According to r2SCAN-L, Pb$_{6}$CdS$_{7}$ (space group I4/mmm) has a volume of 26.1 Å³/atom.